Simulation summary

At the DFT-r2SCAN level, P on O's site in tetragonal PbTiO3 (space group P4mm) (on the 2c site with 2 Ti neighbours at a mean 1.97 Å) shows a P–Ti nearest-neighbour bond length for charge -1 of 2.28 angstrom and a P dopant offset from the lattice site at q = -1 of 0.25 angstrom.